Simulation summary

When the (10-10) surface plane of Be3ZnCd2Se3Te3 (space group P31m, trigonal) (film 18.3 angstroms in thickness) is calculated with sX-LDA, the calculated band gap is 2.26 eV.
We ran DFT-r2SCAN on Mg5Se4Te (space group I4/m, tetragonal) and found that its formation energy is -1.34 eV per atom.
We ran DFT-HSE06 on Au2AgZn4 (space group R-3m) (remark: doubtful: it includes the strain energy of another functional's geometry) and found that its formation energy is -0.18 eV per atom.
When the (001) surface plane of TlMnCl3 (space group Pnma, orthorhombic) (film 14.4 angstroms in thickness) is calculated with DFT-HSE06, the E_vac − E_VBM is 6.88 eV.
When Li substituting for Ga in Mg14InGa (space group P4/mmm) (1 in 4) is calculated with DFT-HSE06 (remark: doubtful), the electronic DOS in a window of about ±0.4 eV centered on the Fermi energy is 0.342 states/eV per atom.
When substitutional Pb on the Fe site in L12 FePd3 (substituted fraction x = 1/8) is calculated with PBEsol+DMFT, the max. long-lived d moment (PM state) is 3.024 μB and the max. d-shell μ_inst is 3.134 μB.
We ran r²SCAN+D4 on a 2D sheet of Sb2S2Te (space group R-3m, rhombohedral) (1-layer slab) and found that its CBM depth below vacuum is 4.80 eV.
When substitutional Ce on the Sr site (6-fold site) in Sr3V2O8 (space group R-3m, rhombohedral) (substituted fraction x = 1/6) is calculated with vdW-DF2 (remark: doubtful: it includes the strain energy of another functional's geometry), the substitutional energy is 0.33 eV.
We ran PBEsol+DMFT on substitutional Ni on the Zn site in ZnC (space group P6_3/mmc, hexagonal) (6.25% Ni substitution) and found that its max. long-lived d moment (PM state) is 0.016 μB and its max. d-shell μ_inst is 0.789 μB.
When neutral Al on the As site in Al3AsSb2 (space group P6_3mc, hexagonal) (48-atom host supercell, chemical potentials taken from the elemental phases) is calculated with DFT-PBEsol, the defect formation enthalpy ΔHf is 2.97 eV.
We ran DFT-PBEsol on the (100) surface of HfSnSe2Te2 (space group C2/m) (12.5 Å film) and found that its E_surf is 0.07 J m-2.
When the (11-20) surface plane of ScInSe2 (space group R3m, rhombohedral) (film 9.6 angstroms in thickness) is calculated with r²SCAN+SOC, the E_vac − E_VBM is 4.87 eV.
We ran DFT-r2SCAN on the (11-20) surface plane of InGa3P3As (space group R3m, rhombohedral) (film 7.9 angstroms in thickness) and found that its E_surf is 0.68 J m-2.
When Se substituting for Bi in rhombohedral Bi2Te3 (space group R-3m) (7.14% Se) is calculated with optB88-vdW, the calculated widest band gap in the vicinity of the Fermi level is 0.650 eV and the calculated HOMO-LUMO gap is 0.000 eV. Experimentally, undoped Bi2Te3 (trigonal, R-3m) has a band gap of 0.13 eV.
When a neutral Gd-site vacancy (20-fold site) in GdCo4B (space group P6/mmm, hexagonal) (36-atom simulation cell) is calculated with DFT-PBEsol (remark: doubtful: a reported test of magnetic order or of stability may not show what is said of it), the total spin magnetic moment of the cell is 56.78 μB.
When Ti substituting for Hf in HfRuNiZn (space group Pmmm) (12.5% Ti) is calculated with DFT-PBEsol, the electronic DOS in a window of about ±0.4 eV centered on the Fermi energy is 0.273 states/eV per atom.
When Sn substituting for Se in zinc-blende BeSe (space group F-43m) (1 in 27) is calculated with DFT (LDA) (remark: doubtful: the moment doesn't fit the electron count, so bands are partly filled on this k-mesh), the total spin magnetic moment of the cell is 1.184 μB and the maximum site-projected spin moment is 0.220 μB.
When neutral interstitial O in Pd5Sn7 (space group I4mm, tetragonal) (36-atom simulation cell, Sn-rich chemical potentials) is calculated with rVV10 (remark: doubtful: it includes the strain energy of another functional's geometry), the defect formation enthalpy ΔHf is -1.48 eV.
When the (11-20) surface plane of CaCuAs (space group P-6m2, hexagonal) (film 6.1 angstroms in thickness) is calculated with DFT-r2SCAN, the mean nearest-neighbor separation is 2.509 Å, the z_max − z_min of the slab's atomic positions is 4.370 Å and the shortest nearest-neighbor distance is 2.291 Å.
When Se substituting for Sb in SrCa8Sb6 (space group R-3) (1 in 12) is calculated with DFT-r2SCAN (remark: doubtful: it relaxed to a cell whose proportions differ from the given one's by over 8%), the calculated widest band gap in the vicinity of the Fermi level is 1.481 eV and the calculated HOMO-LUMO gap is 0.000 eV.
We ran DFT-PBEsol on the (110) surface of Y8Zn2In (space group C2/m) (14.4 Å film) and found that its E_surf is 1.15 J m-2.
When the (100) surface plane of Li4CuNBr2 (space group Immm, orthorhombic) (film 3.6 angstroms in thickness) is calculated with DFT-HSE06, the E_vac − E_VBM is 5.28 eV.
We ran BEEF-vdW on the (110) surface plane of LaRhGe (space group I4_1md, tetragonal) (film 4.6 angstroms in thickness) and found that its electronic DOS in a window of about ±0.2 eV centered on the Fermi energy is 0.930 states/eV per atom.
When a neutral N-site vacancy (site 1 of 2) in In3NPAs (space group Cm, monoclinic) (36-atom simulation cell) is calculated with DFT-HSE06, the calculated widest band gap in the vicinity of the Fermi level is 0.596 eV and the calculated HOMO-LUMO gap is 0.000 eV.